Simulation summary

[PET-OMAD-S (machine-learned potential)] SnC [R3m]: volume per atom = 15.9 A^3/atom